amorphous InGaZnO$_4$, In atom (bonded to 5 O; 3.23 Å from the defect) at an O vacancy (charge +2; the missing O was bonded to 1 In, 1 Ga and 1 Zn; nearest metals In at 2.2 Å, Ga at 2.4 Å, Zn at 2.7 Å, Zn at 2.8 Å and In at 3.2 Å) by LAK on r²SCAN geometries (remark: such values missed their lab check, which had only other elements; a learned potential made the glass) → ¹¹⁵In quadrupole coupling C_Q (eQV_zz/h) -223 MHz